Computed values

| formula | symmetry | case | theory | remark | result |
|---|---|---|---|---|---|
| Sc5Co2In4 | Pbam | - | r2SCAN+rVV10 | - | density of states within about 0.4 eV of the Fermi level 0.588 states/eV per atom |
| MgZnAl | P-62m | - | MS2 | - | density of states within about 0.4 eV of the Fermi level 0.339 states/eV per atom |
| MgSc2Ru4Al | P4/mmm | Sn substituting for Al, 1/4 substitution | HSE03 | - | density of states within about 0.4 eV of the Fermi level 0.756 states/eV per atom |
| Pt2Si | P31m | Co substituting for Pt (4-fold site), 1 in 18 | DFT-PBEsol | - | density of states within about 0.4 eV of the Fermi level 0.323 states/eV per atom |
| Mg3Zn8Sn | P3m1 | neutral Mg on the Zn site (site 2 of 4), periodic cell with 36 atoms | DFT-r2SCAN | - | density of states within about 0.4 eV of the Fermi level 0.276 states/eV per atom |
| Sr2CaAu | Pnma | - | DFT-HSE06 | - | density of states within about 0.4 eV of the Fermi level 0.732 states/eV per atom |
| VRuPtNi | Pmmm | Ti substituting for V, 1 in 8 | r2SCAN+SOC | - | density of states within about 0.4 eV of the Fermi level 0.858 states/eV per atom |
| BaMg2AgSi | I4mm | neutral Si-on-Mg antisite, 25-atom cell | r2SCAN+SOC | - | density of states within about 0.4 eV of the Fermi level 0.394 states/eV per atom |
| VWCr2 | P4/mmm | - | HISS | - | density of states within about 0.4 eV of the Fermi level 0.482 states/eV per atom |
| Ra2CaPtO6 | Fm-3m | N substituting for O, 1/24 substitution | r2SCAN+SOC | - | density of states within about 0.4 eV of the Fermi level 0.564 states/eV per atom |
| Ir2Al3 | P-3m1 | - | DFT (LDA) | - | density of states within about 0.4 eV of the Fermi level 0.491 states/eV per atom |
| L12 CrPt3 | - | Ge substituting for Pt, dopant: Ge, 4.17% | DFT-HSE06 | doubtful: the cells may be in different spin or electronic states, so their differences needn't come from the stated change | density of states within about 0.4 eV of the Fermi level 0.538 states/eV per atom; spin polarisation near the Fermi level 27.39 %; net spin moment of the cell 25.98 μB; largest spin moment on one atom 3.493 μB |
| CaRhAsF | P4/nmm | - | SG4 | - | density of states within about 0.4 eV of the Fermi level 0.488 states/eV per atom |
| Hf5Ga3 | P6_3/mcm | - | DFT-r2SCAN | - | density of states within about 0.4 eV of the Fermi level 0.643 states/eV per atom |
| D022 HfGa3 | I4/mmm | Sn substituting for Ga (site 2 of 2), 1 in 27 | DFT-r2SCAN | - | density of states within about 0.4 eV of the Fermi level 0.242 states/eV per atom |
| Sr2Ti2As2OF2 | I4/mmm | Mn substituting for Ti, dopant: Mn, 25% | DFT (LDA) | - | density of states within about 0.4 eV of the Fermi level 0.376 states/eV per atom; spin polarisation near the Fermi level -9.25 %; net spin moment of the cell 2.466 μB; largest spin moment on one atom 2.517 μB |
| Y2RuCoSi2 | P-4m2 | neutral Si-on-Co antisite, 24-atom cell | DFT-r2SCAN | - | density of states within about 0.4 eV of the Fermi level 0.601 states/eV per atom |
| La3Ir7Pt2 | C2/m | - | DFT-HSE06 | - | density of states within about 0.4 eV of the Fermi level 0.574 states/eV per atom |
| La2Au4GaGe3 | P-4m2 | Cu substituting for Ga, 1/4 substitution | DFT-r2SCAN | - | density of states within about 0.4 eV of the Fermi level 0.354 states/eV per atom |
| Zr3N2 | R-3c | neutral N monovacancy, periodic cell with 30 atoms | optB88-vdW | - | density of states within about 0.4 eV of the Fermi level 0.586 states/eV per atom |
| famatinite-type Cu3SbSe4 | - | - | MS-PBEl | - | density of states within about 0.4 eV of the Fermi level 0.339 states/eV per atom |
| Zn4Cu3Ag | R-3m | - | optPBE-vdW | - | density of states within about 0.4 eV of the Fermi level 0.276 states/eV per atom; energy of mixing from ZnAg and ZnCu in the Fd-3m structure 22.57 meV/atom |
| MgY6Ru5 | C2/m | Ag substituting for Ru (site 3 of 3), 1/10 substitution | r2SCAN+rVV10 | - | density of states within about 0.4 eV of the Fermi level 0.515 states/eV per atom |
| LaVN2 | P3_121 | - | DFT-PBEsol | - | density of states within about 0.4 eV of the Fermi level 0.611 states/eV per atom; shear modulus (Hill average) 59.75 GPa; Young's modulus (Hill average) 158.0 GPa; elastic constant C11 213.8 GPa; elastic constant C12 100.1 GPa; elastic constant C13 113.7 GPa |